Formula; Space group; System; Method; Remark; Result
famatinite-type Cu3AsSe4; -; strained +5.4% in shear between [100] and [001]; MACE-MPA-0 (machine-learned potential); -; "E(ε) − E(0) 3.997 meV per atom; shear stress component 1.050 GPa"
barium lithium orthosilicate (Li2BaSiO4); No. 121; +2% equibiaxial strain in (100); PET-OMat-S (machine-learned potential); -; "E(ε) − E(0) 3.152 meV per atom; average in-plane stress (tensile positive) 1.907 GPa"
Ba1 H5 Rh1 Sr1; No. 44; uniaxial strain ∥ [100]: +1.2%; PBEsol; -; "E(ε) − E(0) 0.165 meV per atom; uniaxial stress σ (positive in tension) 0.550 GPa"
As4 Ga4 Hg1 Se1; No. 160; uniaxial [1-100] strain of +3.6%, laterally clamped; PET-MAD-S 1.6+D3(BJ) (machine-learned potential); -; "E(ε) − E(0) 9.995 meV per atom; uniaxial stress σ (positive in tension) 3.696 GPa"
HfZr5C6; C2/m; +2.25% biaxial strain in the (100) plane, other dimensions held; PET-OMAD-S (machine-learned potential); -; "E(ε) − E(0) 21.33 meV per atom; average in-plane stress (tensile positive) 11.42 GPa"
ordered Si0.5Ge0.5S2; No. 82; -2% equibiaxial strain in (100); PBEsol; -; "E(ε) − E(0) 4.690 meV per atom; average in-plane stress (tensile positive) -1.459 GPa"
N3 Ti2 Zr1; No. 139; uniaxial strain ∥ [110]: -2.25%; PBEsol; doubtful; E(ε) − E(0) 9.406 meV per atom
Hg3 Se4 Sn1; No. 121; uniaxial strain ∥ [100]: -1%; r2SCAN; -; "E(ε) − E(0) 0.095 meV per atom; uniaxial stress σ (positive in tension) -0.097 GPa"
Ag1 F1 Pb1 Se1; No. 129; -1% equibiaxial strain in (001); PET-OMAD-S (machine-learned potential); -; "E(ε) − E(0) 1.079 meV per atom; average in-plane stress (tensile positive) -0.889 GPa"
half-Heusler YNiSb; -; +0.8% equibiaxial strain in (001); PET-MAD-S 1.6 (machine-learned potential); -; "E(ε) − E(0) 1.800 meV per atom; average in-plane stress (tensile positive) 1.650 GPa"
In2Zr2Se3S3; Pm; +2% biaxial strain in the (001) plane; PBEsol; doubtful; E(ε) − E(0) 3.068 meV per atom
N3 Nb1 Ti2; No. 71; -3% biaxial strain in (010), no Poisson relaxation; PET-MAD-S 1.6 (machine-learned potential); -; "E(ε) − E(0) 42.53 meV per atom; average in-plane stress (tensile positive) -24.94 GPa"